Calculated properties

[PBEsol on HSE06 geometries] AlN, Sb(N), charge +2, spin 1, about Cs symmetry, nucleus: Al with 3 N at 1.85 to 1.86 Å and 1 Sb at 2.44 Å, 2.44 Å from the atom with the most spin (remark: the isotropic part lacks core polarization): isotropic ²⁷Al hyperfine coupling a = -4.39 MHz, axial ²⁷Al hyperfine coupling b (A∥ = a + 2b) = 1.78 MHz